Simulation summary

- Cs4Au2AsP [Amm2]: HSE06 mean interatomic distance between phosphorus and its 2 nearest neighbouring atoms 2.389 Å
- Ru2CaO6 [P-31m], neutral vacancy on the O sublattice, 27-atom cell, chemical potentials of the pure elements: vdW-DF2 (remark: doubtful) formation energy E_f 3.05 eV
- Ba2SeTe [R-3m]: vdW-DF3-opt2 (remark: doubtful: it includes the strain energy of another functional's geometry) formation energy from the elements -1.97 eV atom⁻¹
- Y2C3N6 [C2/m], substitutional Ag impurity at the Y site, 1 out of 6: r2SCAN cell length a 14.34 Å, cell parameter along the b axis 3.783 Å, cell length c 5.264 Å, change in average atomic volume 0.812 %